InSb<sub>3</sub>TeSe<sub>5</sub> glass | r²SCAN (remark: a learned potential made the glass) | zero-frequency dielectric constant 28.4